Computed values

compound & space group & case & method & remark & result \\
\hline
2H-tungsten diselenide & - & Nb_W center, 2H polytype, at the measured lattice, charge -1, atom: Se with 2 W at 2.53 Å and 1 Nb at 2.56 Å, 2.6 Å from the defect & r²SCAN ΔSCF & such values missed their lab check, which had only other elements & core-level Se 3d binding-energy shift (relative to the perfect crystal) -0.65 eV; initial-state part of the Se 3d shift (relative to the perfect crystal) -0.64 eV; final-state (screening) part of the Se 3d shift (relative to the perfect crystal) -0.01 eV \\
diamond cubic Si & Fd-3m & Se on Si's site next to interstitial H, charge +1, atom: Se with 4 Si at 2.44 to 3.15 Å, part of the defect & PBEsol ΔSCF on r²SCAN geometries & such values missed their lab check, which had only other elements; one k-point can split like atoms by about 0.3 eV; less sure, as charge may have moved towards the hole & core-level Se 3d binding-energy shift (relative to Se on Si's site at charge 0) 0.46 eV \\